Simulation summary

NaSbTe2 (space group R-3m) | DFT-PBEsol | bulk modulus 31 GPa
CdZn2O3 (space group Cm), uniaxial strain ∥ [100]: -1.5% | CHGNet 0.3.0 (machine-learned potential) | energy relative to the unstrained cell 0.799 meV/atom | uniaxial stress, positive in tension -1.254 GPa
LaAgPbSb (space group P4/nmm) | DFT-PBE | energy of formation -0.50 eV/atom
BiSb (bismuth antimonide) (space group Fm-3m) | DFT-PBEsol | density 8.801 g/cm³ | mean distance to the nearest neighbour 3.148 Å | lattice constant a 6.296 Å | shortest distance from Bi to another atom 3.148 Å; vs observed: BiSb (R-3m): density = 8.392 g/cm³ (284.15 K, specific gravity of Bi-Sb alloy)